First-principles data

1. ordered In0.25Ga0.75Se (Pm, #6): r2SCAN+rVV10 minimum VB1–VB2 splitting over states near the VBM 1.08 eV
2. HgI2 (P-3m1): HSE06 hybrid DFT calculated VBM–CBM gap 2.0 eV [experiment: HgI2 (alpha, tetragonal): band gap 2.13 eV]
3. IrNiLu2 (Fm-3m, #225), wavelength: 633, thickness: 10: DFT (PBEsol) b* color value (+ yellow, − blue) 3, metric chroma (C*) 8, fraction of incident solar radiation absorbed by a flat surface 42 %, visible light transmittance of a film 10 nm thick 43 %, photon-energy span of the hyperbolic band 0.00 eV, absolute reflectance anisotropy between polarizations at 633 nm 0 points
4. huntite-type LuAl3B4O12: DD-r2SCANH with spin-orbit coupling DD-r2SCANH minimum direct gap minus fundamental gap 0.07 eV